DFT results

At the PBEsol+Gutzwiller level, tetragonal Cu2SSe in P-4m2 shows a Gutzwiller mass enhancement m*/m of 1.00, a γ per f.u. (Gutzwiller) of 5.8 mJ/(mol K²) and an RMS local magnetic moment along one axis on the most magnetic site (Gutzwiller approximation) of 0.40 Bohr magnetons.

At the PBEsol+Gutzwiller level, HfZrTc4 in F-43m shows a Gutzwiller mass enhancement m*/m of 1.06, a γ per f.u. (Gutzwiller) of 17.6 mJ/(mol K²) and an RMS local magnetic moment along one axis on the most magnetic site (Gutzwiller approximation) of 1.69 Bohr magnetons.